Formula  Space group  System  Method  Remark  Result
Ge2SnSi3C6  P1  -  optB88-vdW  -  calculated band-gap energy 0.50 eV
Mo₂WV₂  No. 166  -  r²SCAN  -  formation energy from the elements -0.12 eV per atom
wurtzite magnesium telluride  -  uniaxially strained by -3% along [11-20]  PET-OMat-S+D3(BJ) (machine-learned potential)  -  E_strain 3.176 meV per atom; uniaxial normal stress (compression negative) -1.038 GPa
Cs3Rb2AuBiSb  R3m  -  PET-OMAD-S (machine-learned potential)  -  volume per atom 42.2 Å³ per atom
Sn₂InCo₉  No. 164  -  MACE-MPA-0 (machine-learned potential)  -  bulk modulus K 175 GPa
SnCuAu₂  No. 225  -  WC  -  N(E) within ~0.2 eV of E_F 0.258 states/eV per atom; average Fermi velocity 9.465 10⁵ m/s
Zr₂SrBaO₆  No. 121  -  SevenNet-l3i5 (machine-learned potential)  -  volume per atom 14.9 Å³ per atom
Fe3As  Pm-3n  -  optB88-vdW  -  bulk modulus K 158 GPa
wurtzite germanium carbide  -  (0001) plane strained biaxially by -2.25%  HSE06@PBE  -  calculated band-gap energy 3.06 eV
strontium hafnium selenide  No. 38  lattice parameters set to BaHfSe₃ values  r²SCAN  -  strong-absorption onset (α = 10 μm⁻¹) 1.768 eV; reflectance (589 nm) 34.26 %; RI at 589 nm 3.671; extinction coefficient at 589 nm 0.719; RI at 193 nm 2.231; extinction coefficient at 193 nm 1.437
beta-elemental tin  -  [110], [001] shear strain component = +6.75%  GFN1-xTB (tight binding)  -  E_strain -3.469 meV per atom; σ_shear -0.851 GPa
PbSn2Te3  P-3m1  -  GGA-PBEsol  -  volume per atom 31.9 Å³ per atom
VFeCo₄S₈  No. 160  -  GGA-PBEsol  -  formation energy from the elements -0.61 eV per atom
Sn₃Cu₈  No. 12  -  SevenNet-0 (machine-learned potential)  without LO-TO splitting  highest Γ-point phonon frequency 192 cm-1
W₇Mn₂  No. 164  -  PBEsol+DMFT  -  highest long-lived on-site d-electron moment in the paramagnetic (PM) phase 1.510 Bohr magnetons; highest instantaneous on-site magnetic moment of the d electrons 2.447 Bohr magnetons; quasiparticle mass enhancement 2.086
Be8ZrTa3  Fmmm  -  SCAN+rVV10  -  N(E) within ~0.4 eV of E_F 0.350 states/eV per atom